DFT results

NbWSe₄ (niobium tungsten selenide) (P6̄m2, hexagonal), P-on-Se substitution (next to 3 W), 25% P doping
functional: DFT-LDA
remark: doubtful
D(E) averaged from about 0.4 eV below to about 0.4 eV above EF: 0.652 states/eV per atom

Ag₂F (silver fluoride) (P3̄m1, trigonal), (112̄0)-oriented surface, 4.3 Å slab
functional: DFT-LDA
workfunction: 4.76 eV

beta-F₂Sn (P2₁2₁2₁, orthorhombic)
functional: HSEsol
calculated bandgap: 4.09 eV

TiCoSi (titanium cobalt silicide) (P6̄2m, hexagonal), (101̄0)-oriented surface, 5.2 Å slab
functional: DFT (PBEsol)
surface energy γ: 3.16 J m⁻²

As₃Ga₆NP₂ (P31m, trigonal)
functional: DFT (PBEsol)
remark: doubtful: it includes the strain energy of another functional's geometry
alloy formation enthalpy from the P3m1 parent compounds Ga₂PAs and Ga₂NAs: -25.91 meV atom⁻¹

CdCl₂ (cadmium chloride) (R3̄m, rhombohedral)
functional: PBE+D3(BJ)
unit-cell parameter a: 3.858 angstrom
lattice constant c: 17.47 angstrom
density: 4.057 g cm⁻³
mean nearest-neighbour (NN) spacing: 2.655 angstrom
mean spacing of neighbouring layers: 5.822 angstrom
experiment: a = 3.85, c = 17.46 Å (CdCl2 type), density 4.047 g/cm³ (hexagonal, 298 K)

Al₃As₃In₂Sb₂ (Cm, monoclinic), Si-on-Sb substitution (next to 1 Al and 3 In), 1/6 substitution
functional: r2SCAN meta-GGA
unit-cell parameter a: 7.320 angstrom
unit cell dimension b: 4.230 angstrom
lattice constant c: 17.63 angstrom
average bond length at the dopant site (4 nearest neighbors): 2.522 angstrom
change in cell volume per atom: -1.930 %

In₂SeTe (Cm, monoclinic)
functional: PBE+D3(BJ)
unit-cell parameter a: 7.257 angstrom
unit cell dimension b: 4.189 angstrom
lattice constant c: 8.819 angstrom
density: 5.617 g cm⁻³
mean nearest-neighbour (NN) spacing: 2.755 angstrom
average distance d_avg from Te to the 3 nearest atoms: 2.825 angstrom

ClINi (R3m, rhombohedral), two-dimensional crystal, 2L
functional: revPBE
maximum atom-resolved spin moment: 1.346 μB

intermetallic WMo₅ (P4/mmm, tetragonal), neutral C interstitial defect, 24-atom simulation cell
functional: DFT (PBEsol)
D(E) averaged from about 0.4 eV below to about 0.4 eV above EF: 0.647 states/eV per atom

In5PAs4 (R3m)
functional: MACE-MPA-0 (machine-learned potential)
stiffness matrix element C44: 18.92 GPa
ν_VRH: 0.326
empirical-model Hv: 3.311 GPa

CoNiSi₄ (cobalt nickel silicide) (P4/mmm, tetragonal)
functional: DFT (PBE)
unit-cell parameter a: 3.812 angstrom
lattice constant c: 5.365 angstrom

AlInNSb(112̄0) surface (P3m1, trigonal), 3.9 Å slab
functional: DFT-LDA
VBM depth below vacuum: 5.29 eV

Hf₂ZrTiO₈ (hafnium zirconium titanium oxide) (Pmm2, orthorhombic), N-on-O substitution (site 2 of 6), 1/16 substitution
functional: PW91
total spin magnetic moment of the cell: 1 μB
maximum atom-resolved spin moment: 0.721 μB

Hf₃VN₄ (hafnium vanadium nitride) (Cmmm, orthorhombic)
functional: HSE06 hybrid DFT
calculated bandgap: 0.00 eV

corundum-type Ga₂O₃(101̄1) surface, 4.1 Å slab
functional: DFT (PBEsol)
VBM depth below vacuum: 7.06 eV

NaLi₇HfO₆ (sodium lithium hafnium oxide) (P1, triclinic)
functional: DFT (PBE)
volume: 9.7 Å³ per atom

WSSe (P3m1), neutral S vacancy (site 2 of 4), 36-atom cell, from the pure elements
functional: DFT-LDA
remark: doubtful: it includes the strain energy of another functional's geometry
defect formation energy: 4.23 eV

rutile TiO2 (P42/mnm), (100) surface, 11.5 Å film
functional: SevenNet-0 (machine-learned potential)
surface energy γ: 0.59 J m⁻²
experiment: TiO2 (rutile, P42/mnm): mean surface energy 2.2 J/m² (calorimetry)

InScO₃ (indium scandium oxide) (P6₃/mmc, hexagonal), neutral O monovacancy (4-fold site), 30-atom simulation cell
functional: DFT (PBEsol)
average outward breathing displacement of the defect's nearest neighbours: 0.007 angstrom
greatest distance moved by any host atom: 0.163 angstrom

WMoSeTe3 (Pm), sheet, 2 layers
functional: DFT-LDA
calculated smallest valence-to-conduction band gap at the same k-point: 0.884 eV

chalcopyrite AgGaTe₂(110) surface, 6.7 Å slab
functional: HSE06@PBE
calculated bandgap: 1.42 eV
experiment: bulk AgGaTe2 (chalcopyrite, I-42d): band gap 1.32 eV (direct)

TiVSnS6 (Cm)
functional: PBE+D3(BJ)
unit-cell parameter a: 18.16 angstrom
unit cell dimension b: 3.413 angstrom
lattice constant c: 5.505 angstrom
density: 3.989 g cm⁻³
mean nearest-neighbour (NN) spacing: 2.399 angstrom
β angle of the conventional unit cell: 90.41 deg

GeBi2Te4 (R-3m), sheet, 1 layer
functional: r2SCAN+rVV10
EA: 4.14 eV